Calculated properties

With SevenNet-l3i5 (machine-learned potential), we obtain for ScNiRhSi2 (I-4m2) an isotropic shear modulus μ (Hill approximation) of 46.44 GPa, an E<sub>Hill</sub> of 126.6 GPa, a second-order elastic constant C<sub>11</sub> of 196.4 GPa, a second-order elastic constant C<sub>12</sub> of 121.2 GPa, a second-order elastic constant C<sub>13</sub> of 128.8 GPa and a second-order elastic constant C<sub>33</sub> of 243.9 GPa.

With SevenNet-l3i5 (machine-learned potential), we obtain for CdBe3Se3Te (R3m) an isotropic shear modulus μ (Hill approximation) of 24.81 GPa, an E<sub>Hill</sub> of 64.83 GPa, a second-order elastic constant C<sub>11</sub> of 99.05 GPa, a second-order elastic constant C<sub>12</sub> of 41.97 GPa, a second-order elastic constant C<sub>13</sub> of 33.75 GPa and a second-order elastic constant C<sub>33</sub> of 88.35 GPa.

With r2SCAN, we obtain for WRbCs<sub>2</sub>O<sub>3</sub>F<sub>3</sub> (R3) an isotropic shear modulus μ (Hill approximation) of 16.67 GPa, an E<sub>Hill</sub> of 43.41 GPa, a second-order elastic constant C<sub>11</sub> of 58.19 GPa, a second-order elastic constant C<sub>12</sub> of 23.44 GPa, a second-order elastic constant C<sub>13</sub> of 28.26 GPa and a second-order elastic constant C<sub>33</sub> of 52.41 GPa.

With MACE-MPA-0 (machine-learned potential), we obtain for VZnGa2 (P4/mmm) an isotropic shear modulus μ (Hill approximation) of 46.84 GPa, an E<sub>Hill</sub> of 122.2 GPa, a second-order elastic constant C<sub>11</sub> of 157.9 GPa, a second-order elastic constant C<sub>12</sub> of 73.74 GPa, a second-order elastic constant C<sub>13</sub> of 77.71 GPa and a second-order elastic constant C<sub>33</sub> of 162.4 GPa.

With CHGNet 0.3.0 (machine-learned potential), we obtain for MoLa<sub>3</sub>O<sub>6</sub> (R-3) (remark: not the ground state; doubtful: it relaxed to a cell whose proportions differ from the given one's by over 8%) an isotropic shear modulus μ (Hill approximation) of 35.36 GPa, an E<sub>Hill</sub> of 95.94 GPa, a second-order elastic constant C<sub>11</sub> of 174.0 GPa, a second-order elastic constant C<sub>12</sub> of 91.81 GPa, a second-order elastic constant C<sub>13</sub> of 86.91 GPa and a second-order elastic constant C<sub>33</sub> of 135.5 GPa.

Calculations on CoPt (Pmma) with PET-OMat-S (machine-learned potential) (remark: not the ground state) yield an isotropic shear modulus μ (Hill approximation) of 71.00 GPa, an E<sub>Hill</sub> of 187.5 GPa, a maximum zone-centre vibrational frequency of the computational cell of 216.8 cm⁻¹, an isotropic Poisson ratio (VRH) of 0.321, a longitudinal wave velocity of the polycrystalline aggregate of 4.145 km s⁻¹ and a S-wave velocity of the polycrystalline material of 2.131 km s⁻¹. When CoPt (phase not stated) is measured, the Young's modulus is 196.13 GPa (tempered after quenching, partly ordered).

With PET-OMAD-S (machine-learned potential), we obtain for GaMo<sub>2</sub>C (R3m) an isotropic shear modulus μ (Hill approximation) of 86.40 GPa, an E<sub>Hill</sub> of 223.3 GPa, a second-order elastic constant C<sub>11</sub> of 257.2 GPa, a second-order elastic constant C<sub>12</sub> of 94.44 GPa, a second-order elastic constant C<sub>13</sub> of 164.2 GPa and a second-order elastic constant C<sub>33</sub> of 294.1 GPa.

Calculations on Ir<sub>2</sub>NiCo<sub>9</sub> (P-62m) with MACE-MPA-0 (machine-learned potential) yield an isotropic shear modulus μ (Hill approximation) of 105.8 GPa, an E<sub>Hill</sub> of 274.8 GPa, a maximum zone-centre vibrational frequency of the computational cell of 251.8 cm⁻¹, an alloy formation enthalpy from the P-6m2 parent compounds Co<sub>3</sub>Ni and Co<sub>3</sub>Ir of -19.33 meV atom⁻¹, an isotropic Poisson ratio (VRH) of 0.298 and a longitudinal wave velocity of the polycrystalline aggregate of 5.648 km s⁻¹.